## Ge4Se3Te [Pm]
rev-vdW-DF2 results
electron band mass: 0.24 m₀

## Ge$_2$SiC [No. 187], at 2 GPa
rVV10 results
cell length a: 3.718 Å
unit-cell parameter c: 6.896 Å
crystal density: 3.727 g cm⁻³
average nearest-neighbor distance: 2.147 Å
minimum distance from Si to its nearest neighbors: 2.147 Å
longest Si–neighbour distance in the first coordination sphere: 2.147 Å

## TaInS$_2$ [No. 194]
DFT (PBEsol) results
average volume per atom: 20.3 Å³ per atom

## B2 MgSc [Pm-3m], -0.8% uniaxial strain along [110]
MS2 results
DOS within ~0.2 eV of E$_F$: 1.049 states/eV per atom
avg. Fermi velocity v$_F$: 3.662 10⁵ m/s